Computed values

r2SCAN+rVV10 predicts that a free-standing (001) film of 8 cation layers cut from tetragonal (P42/nmc) HfO2 (indexed on a 3.6 × 3.6 × 5.2 Å cell, with 2 × (O replaced by 2 F) on each face per 25 Å² cell) (remark: the same calculation in HSE06 missed its lab check; it may have no barrier to the lower form; only metastable; the k-mesh can miss a band edge) has an ionisation potential from the bulk valence band maximum averaged over the two faces of 8.77 eV.